Computed values

Ti4CuBi2 in C2/c, neutral Ti-on-Bi antisite, 28-atom cell, from the pure elements | SOGGA (remark: doubtful: it includes the strain energy of another functional's geometry) | defect formation energy 1.9 eV